Simulation summary

CuAu₅ (P-62m, hexagonal), Ag_Au (next to 9 Au and 3 Cu), 1 in 30
functional: hybrid DFT (HSE06)
density of states within about 0.4 eV of the Fermi level: 0.271 states/eV per atom

Pt₄Ni₂CoFe (I4/mmm, tetragonal)
functional: DFT (r2SCAN)
longitudinal speed of sound in a polycrystal: 4.586 km/s
transverse speed of sound in a polycrystal: 2.185 km/s
elastic Debye temperature: 307.9 K

MgHf12In3 (P4/mmm), neutral In-on-Hf antisite (site 4 of 5), 32-atom cell, from the pure elements
functional: DFT (r2SCAN)
formation energy: -0.22 eV

In₃SbTe₂ (C2/m, monoclinic), Se_Te, 1 in 10
functional: DFT (PBEsol)
lattice constant a: 7.442 Å
lattice constant b: 12.89 Å
lattice constant c: 4.315 Å
mean distance from the doped site to its 6 nearest neighbours: 2.960 Å
change in volume per atom: -1.094 %